Simulation summary

Within r2SCAN, Na2LiCa6N3S3 in C2/m is found to have a crystallographic density Dx of 2.494 g/cc, an average nearest-neighbor distance of 2.374 Å, an a-axis lattice constant of 10.85 Å, a cell parameter along the b axis of 6.689 Å, a c lattice constant of 7.952 Å and a conventional unit-cell parameter β of 94.83 degrees.

Ti3Sn in Pm-3m (-2.4% biaxial strain in the (110) plane) was studied in HSE06, where its density of states within about 0.2 eV of the Fermi energy equals 0.806 states/eV per atom, its elastic strain energy equals 17.44 meV atom⁻¹ and its average in-plane stress (tensile positive) equals -6.684 GPa.

IrCo2Cu2Al5 in C2/m was studied in MACE-MPA-0 (machine-learned potential), where its Hill shear modulus equals 66.99 GPa, its Young's modulus (Voigt–Reuss–Hill average) equals 173.3 GPa, its Poisson's ratio (Hill) equals 0.293, its aggregate compressional wave velocity VP equals 5.756 km/s, its transverse wave speed cT in a polycrystalline solid equals 3.113 km/s and its Debye temperature from elastic wave velocities equals 431.8 K.

Within r2SCAN+rVV10, WRh2 in I4/mmm is found to have a density of states within about 0.2 eV of the Fermi energy of 0.656 states/eV per atom and a Fermi velocity averaged over the Fermi surface of 5.974 10⁵ m/s.

HfVSe3Te in Pm (on the lattice of HfTaSe3Te) was studied in HSE03, where its magnetic moment per atom equals 0.25 μB/atom.

Within M06-SX, MgHg3SeTe3 in P3m1 is found to have a computed E_gap of 0.31 eV.

V2CS in P63/mmc was studied in MS-PBEl, where its density of states within about 0.2 eV of the Fermi energy equals 0.645 states/eV per atom.

MnC18N5H16O4 in P-1 (+4.5% uniaxial strain along [001]) was studied in r2SCAN+rVV10 (remark: doubtful), where its hole effective mass mh* harmonically averaged over directions equals 1.434 m0.

Ga4As3Sb in R3m (on the lattice of In4As3Sb) was studied in HSE06, where its computed E_gap equals 0.00 eV. Experiment gives GaAs0.75Sb0.25 (alloy, F-43m) a band gap of 1.08 eV (film, 300 K, photoemission).

Within LDA, ZrPt2SSe5 in P3m1 (remark: doubtful: the gap is so narrow that the bands may be crossed or inverted) is found to have a computed E_gap of 0.03 eV.

ZrTaBSn in P3m1 was studied in r2SCAN, where its atomic volume equals 17.7 Å^3/atom.

Within MACE-MPA-0 (machine-learned potential), SrTiB4 in P6/mmm (remark: without LO-TO splitting) is found to have a highest-frequency Γ mode without LO–TO splitting of 666 1/cm.

Within HSE06, Ag3P11 in Cm is found to have a minimum first-shell coordination distance d_min of Ag of 2.496 Å and a largest Ag–ligand distance in the first coordination shell of 2.631 Å.

Within TASK, SrCu2TiS4 in I222 (at 3 GPa) is found to have a computed E_gap of 0.37 eV.

LiZr2Mo in P4/mmm was studied in TM (remark: doubtful: it relaxed to a cell whose proportions differ from the given one's by over 8%), where its density of states within about 0.2 eV of the Fermi energy equals 1.096 states/eV per atom and its Fermi velocity averaged over the Fermi surface equals 2.909 10⁵ m/s.

Within HSE06, AgInSn in C2/m is found to have a density of states within about 0.2 eV of the Fermi energy of 0.417 states/eV per atom.